Computed values

With DD-PBE0 on HSE06 geometries, we obtain for Si on C's site next to interstitial F in 4H-SiC in P63mc (4H polytype, charge 0, spin 1/2, on the hexagonal site of C, about Cs symmetry, nucleus: Si with 3 C at 1.84 to 1.91 Å, 1 F at 2.07 Å and 1 Si at 2.22 Å, 2.22 Å from the atom with the most spin) (remark: this charge is never the stable one; the isotropic part lacks core polarization) a Si-29 contact hyperfine constant of -41.2 MHz and an anisotropic ²⁹Si hyperfine constant b (A∥ = a + 2b) of -13.5 MHz.

Calculations on an interstitial fluorine atom paired with a substitutional tellurium atom in Si (charge 0, spin 1/2, about C3v symmetry, nucleus: Si with 4 Si at 2.35 to 2.36 Å, 5.79 Å from the atom with the most spin, mean of 6 alike) with PBEsol on HSE06 geometries (remark: the cell is far too small for this state; sensitive to the k-mesh; the isotropic part lacks core polarization) yield a Si-29 contact hyperfine constant of -18.3 MHz and an anisotropic ²⁹Si hyperfine constant b (A∥ = a + 2b) of -0.27 MHz.

With HSE06, we obtain for osmium substituting for silicon in β-N$_{4}$Si$_{3}$ (charge +1, spin 1/2, about Cs symmetry, nucleus: Si with 4 N at 1.73 Å, 5.36 Å from the atom with the most spin, mean of 2 alike) (remark: the isotropic part lacks core polarization) a Si-29 contact hyperfine constant of -2.49 MHz and an anisotropic ²⁹Si hyperfine constant b (A∥ = a + 2b) of -0.35 MHz.